First-principles data

Task: estimate the HSE06-D3(BJ)//r2SCAN+rVV10 result for a neutral Bi atom on Ge's site in Cl-passivated Ge(001)-(2×1) (1.28 nm² surface cell) (remark: r2SCAN+rVV10 missed its lab check; its electronic state is in doubt).
Answer: segregation energy to the 4th atomic layer from the 9th, between the dimer rows (negative = energetically favored) -0.19 eV

Task: estimate the RPBE//r2SCAN+rVV10 result for a neutral Te atom on Si's site in clean Si(001)-2×1 with its outermost two layers replaced by Ge (2.36 nm² surface cell) (remark: r2SCAN+rVV10 missed its lab check; its electronic state is in doubt; may include the trapping of the dopant's carrier).
Answer: segregation energy to the 4th atomic layer from the 9th, between the dimer rows (negative = energetically favored) -0.60 eV

Q: What does r2SCAN+rVV10 give for a neutral Al atom on C's site in clean diamond(001)-2×1 slab (1.01 nm² surface cell) (remark: this method missed its lab check; a structure isn't fully relaxed; its electronic state is in doubt)?
A: The segregation energy to the 4th atomic layer from the 9th, between the dimer rows (negative = energetically favored) is -1.97 eV.